Q: What does GGA-PBEsol give for chalcopyrite zinc germanium diarsenide (space group No. 122) (P = 2 GPa)?
A: The directionally averaged hole effective mass (harmonic mean) is 0.059 m₀.
Experimentally, ZnGeAs2 (chalcopyrite, I-42d) at ambient pressure has a hole mass of 0.4 m_e.

Q: What does r²SCAN give for YAuSnS3 (space group No. 63)?
A: The directionally averaged hole effective mass (harmonic mean) is 0.354 m₀.